Simulation summary

Within r²SCAN, BiPtTeO$_6$ in P-31c, #163 is found to have a width of the photon-energy range with hyperbolic dispersion of 0.00 eV and a ⟨ε$_2$^inter⟩ (800–2500 nm) of 7.5.

URhAl in P-62m was studied in r²SCAN, where its number of 6d electrons per uranium atom in filled states equals 2.8, its band center ε_6d − E$_F$ of occupied U states equals -2.76 eV, its number of 5f electrons per uranium atom in filled states equals 2.9, its band center ε_5f − E$_F$ of occupied U states equals -0.86 eV, its number of 4d electrons per rhodium atom in filled states equals 8.2 and its band center ε_4d − E$_F$ of occupied Rh states equals -3.17 eV.

Within r2SCAN shifted to the HSE06 gap, LiGdP$_2$S$_6$ in P-1, #2 is found to have a real part of the refractive index at 589 nm with the electric field 43° off the b axis of 2.29, a n(589 nm) at 36° from the a axis of 2.39 and a refractive index at 589 nm at 33° to the c axis of 2.52.

SrPtS$_3$ in Pnma, #62 was studied in r²SCAN, where its ΔH$_f$ equals -1.21 eV per atom.

orthorhombic Ni6ZnB3 in Cmc21, no. 36 was studied in r²SCAN, where its average volume per atom equals 9.5 Å3/atom.

MgPt$_6$Bi in P4/mmm, #123 was studied in r²SCAN, where its unscreened Drude ħω_p equals 3.30 eV, its lowest of the three principal unscreened plasma energies equals 3.24 eV, its lowest-energy plasmon equals 21.37 eV, its opaque-surface solar absorptance α$_{sol}$ equals 39 %, its visible light transmission (VLT) through a 10 nm film equals 13 % and its width of the photon-energy range with hyperbolic dispersion equals 0.00 eV.

Within r²SCAN, NpIr2B2C in I4/mmm is found to have a Fermi-level DOS including spin-orbit effects of 0.43 per eV per atom.

CaAl2SiN4 in Pmn21 was studied in r2SCAN + SOC, where its spin-orbit-induced spin splitting in the valence band equals 0.00 meV and its conduction-electron spin splitting equals 0.00 meV.